Simulation summary

AgPtCa6 (space group Amm2, No. 38), +0.75% [010] uniaxial strain / r2SCAN / frequency of the lowest Γ-point optical mode (negative values denote imaginary frequencies): 56.58 cm⁻¹
NiAgAl2 (space group R3m) / vdW-DF2 / frequency of the lowest Γ-point optical mode (negative values denote imaginary frequencies): 61.74 cm⁻¹
loellingite iron diarsenide / r2SCAN / frequency of the lowest Γ-point optical mode (negative values denote imaginary frequencies): 134.8 cm⁻¹
AuNi (space group P4/nmm, No. 129), P = 2 GPa / EAM (force field) (remark: doubtful: it relaxed to a cell whose proportions differ from the given one's by over 8%) / frequency of the lowest Γ-point optical mode (negative values denote imaginary frequencies): 79.31 cm⁻¹
Ga2Ag2Ba (space group I4/mmm, No. 139) / WC / frequency of the lowest Γ-point optical mode (negative values denote imaginary frequencies): 28.04 cm⁻¹
ZnPdYGe2 (space group I-4m2, No. 119) / PBEsol / frequency of the lowest Γ-point optical mode (negative values denote imaginary frequencies): 52.63 cm⁻¹
Sn2HfS6 (space group R-3, No. 148), P = 1.5 GPa / r2SCAN+D3(BJ) / frequency of the lowest Γ-point optical mode (negative values denote imaginary frequencies): 35.36 cm⁻¹
wurtzite boron nitride, +1.12% [1-100]/[11-20] shear strain / optPBE-vdW / frequency of the lowest Γ-point optical mode (negative values denote imaginary frequencies): 473.2 cm⁻¹
NaAgTe (space group F-43m) / PET-MAD-S 1.6 (machine-learned potential) / frequency of the lowest Γ-point optical mode (negative values denote imaginary frequencies): 71.31 cm⁻¹
BiAuSr (space group I41md, No. 109) / PET-OMat-S (machine-learned potential) / frequency of the lowest Γ-point optical mode (negative values denote imaginary frequencies): 18.64 cm⁻¹
CaNi2Si (space group Pmmn), on the lattice of BaNi2Si / PBEsol / frequency of the lowest Γ-point optical mode (negative values denote imaginary frequencies): 69.65 cm⁻¹
InYSe2 (space group Amm2, No. 38) / PBEsol / frequency of the lowest Γ-point optical mode (negative values denote imaginary frequencies): 38.79 cm⁻¹